DFT results

Compound, Case, Method, Remark, Result
non-crystalline SiC hydrogenated to 42 at.% H (cell formula Si₄₀C₄₄H₆₀), "reaction Si-C + HCl → Si-Cl + H-C of one molecule with one Si-C bond, at a 1.89 Å bond chosen for low product energy, attacked Si: 4 C, leaving C: 1 H + 3 Si at 84°, 113° and 116° to the bond", r²SCAN on r²SCAN+rVV10 geometries, the same calculation in r2SCAN+rVV10 missed its lab check on reaction energies; the glass is a bond-switching model, reaction energy relative to the gas-phase molecule and the pristine glass (negative = exothermic) -1.33 eV
amorphous SiBCN containing 8 atomic percent hydrogen (modeled as Si₂₈B₂₄N₅₄C₈H₁₀), "reaction B-N + CH3OH → B-OCH3 + H-N of one molecule with one B-N bond, local geometry of one site picked for a low-energy final state: 1.47 Å bond from the attacked B (3 N ligands) to the leaving N (bound to 3 B, angles to the bond 96° and 118°)", r²SCAN+rVV10, this method missed its lab check on reaction energies; the glass is a bond-switching model; this glass's gap and easiest reactions may be those of defects; the molecule splits at another bond first; the attacked bond doesn't fully break, reaction energy relative to the gas-phase molecule and the pristine glass (negative = exothermic) -2.59 eV
reaction CH₄* → CH₃* + H* on Ir(211) precovered with 8.2 CH₃ per nm², 1.09 nm² of surface per periodic cell, r²SCAN+rVV10//rev-vdW-DF2, not checked against measurements, reaction energy at infinite separation of the adsorbed species 0.55 eV
C₂H₅* → C₂H₄* + H* on θ-CuAl₂(101) (Al/Cu-terminated), -, optB88-vdW//rev-vdW-DF2, not checked against measurements, reaction energy at infinite separation of the adsorbed species 0.63 eV
CHCCHCHCHCCH* → CHCCHCHCHCC* + H* on Rh(100), -, rev-vdW-DF2, not checked against measurements, reaction energy at infinite separation of the adsorbed species 0.24 eV
reaction Hf(MeCp)2* → Hf(cyclo[C(CH2)CHCHCHCH])(MeCp)* + H* on Si-terminated HfSi(210) (axes b < c < a), -, optB88-vdW//rev-vdW-DF2, "this method puts whole depositions too far uphill; an adsorbate's ring lies on the surface, and has nearly left its metal", reaction energy at infinite separation of the adsorbed species -0.22 eV
decomposition of surface-bound N₂O to surface-bound N₂ and O on Ru(0001) with 2.9 coadsorbed CH₂CHCH₂ per nm², 1.02 nm² of surface per periodic cell, optB88-vdW//rev-vdW-DF2, not checked against measurements, reaction energy at infinite separation of the adsorbed species -2.77 eV
reaction Al(hfac)(CH3)* → Al(CH3)* + hfac* on Al/Cu-terminated η2-CuAl(001) (axes b < c < a), hfac: hexafluoroacetylacetonate, rev-vdW-DF2, this method puts whole depositions too far uphill, reaction energy at infinite separation of the adsorbed species 1.19 eV